First-principles data

crystal & symmetry & system & functional & remark & result \\
\hline
Sc$_{3}$InGa$_{2}$Al$_{4}$Sb$_{10}$ & C2 & - & PET-MAD-S 1.6 (machine-learned potential) & - & average volume per atom 31.7 Å3/atom \\
intermetallic Sc$_{2}$Ru$_{3}$Co & R$\bar{3}$m & - & PBEsol+DMFT & - & computed energy gap 0.00 eV \\
RhCo6Pt & P-6m2 & - & PET-OMat-S (machine-learned potential) & - & E$_{f}$ -0.03 eV atom⁻¹ \\
barium tungsten selenide (BaWSe$_{3}$) & Pm$\bar{3}$m & - & PBEsol & - & crystal density 7.507 g/cm³; average nearest-neighbor distance 2.696 angstrom; lattice parameter a 4.979 angstrom; average W-site bond length (6 nearest neighbors) 2.490 angstrom \\
Co3Al2 & P4/mmm & - & rSCAN & - & electronic DOS in a window of about ±0.2 eV centered on the Fermi energy 0.499 states/eV per atom; spin polarization near E$_{F}$ -36.31 %; highest spin moment of any atom 2.058 μB \\
ordered HgSe$_{0.2}$Te$_{0.8}$ & I$\bar{4}$m2 & +5.4% shear strain between [001] and [110] & LDA & - & strain energy per atom 6.191 meV atom⁻¹; shear stress τ 1.132 GPa \\
PbHg$_{2}$SSe$_{2}$ & P3m1 & - & PBEsol+D3(BJ) & - & electronic DOS in a window of about ±0.2 eV centered on the Fermi energy 0.173 states/eV per atom \\
SiH$_{3}$Br & Cmc2$_{1}$ & - & HSE06+D3 & - & computed energy gap 6.08 eV \\
intermetallic MnRhBi$_{3}$ & Cmmm & - & PBEsol & doubtful: it relaxed to a cell whose proportions differ from the given one's by over 8% & magnetization M 0.74 μB/atom \\
Hf$_{5}$C$_{4}$O & Immm & - & r2SCAN & doubtful: two programs disagree under PBEsol & lattice constant c 16.43 angstrom \\
ordered Mg$_{0.25}$Zn$_{0.75}$Se & P3m1 & - & LDA+U & - & hole effective mass (harmonic mean over directions) 0.292 m₀ \\
niobium titanium phosphide (NbTi$_{3}$P$_{2}$) & I4mm & - & LDA & doubtful: the average over energy may be far from the value at the Fermi level itself, and can even change the other way & electronic DOS in a window of about ±0.2 eV centered on the Fermi energy 0.662 states/eV per atom \\
Ti$_{2}$Si$_{2}$O$_{7}$ & C2/m & +0.75% uniaxial strain along [010] & vdW-DF & - & electronic DOS in a window of about ±0.4 eV centered on the Fermi energy 0.428 states/eV per atom; spin polarization near E$_{F}$ 86.10 %; highest spin moment of any atom 0.901 μB \\
intermetallic FePd$_{3}$Au & Cmcm & - & r2SCAN & - & average volume per atom 15.0 Å3/atom \\
lanthanum thallium sulfide (LaTlS$_{2}$) & Imma & - & r2SCAN & - & crystal density 5.965 g/cm³; average nearest-neighbor distance 2.956 angstrom; lattice parameter a 8.491 angstrom; b 12.29 angstrom; lattice constant c 8.697 angstrom \\
CrMoO6 & P4/mmm & at 7.5 GPa & r2SCAN & - & lattice parameter a 3.676 angstrom; lattice constant c 7.293 angstrom; crystal density 4.110 g/cm³; average nearest-neighbor distance 1.813 angstrom; shortest center-to-vertex distance in the Mo coordination polyhedron 1.838 angstrom; longest Mo bond length in the first coordination shell 1.875 angstrom \\